Calculated properties

crystal	case	method	remark	quadrupole coupling C_Q of ¹⁷O [MHz]
amorphous-phase InGaZnO4	O atom (bonded to 1 In, 1 Ga and 1 Zn; 3.12 Å from the defect) at an O vacancy (charge 0; the missing O was bonded to 1 In and 3 Zn; nearest metals In at 1.6 Å, Zn at 1.8 Å, Zn at 2.2 Å, Zn at 2.6 Å and In at 3.2 Å)	LAK on r2SCAN geometries	such values missed their lab check; a learned potential made the glass	4.35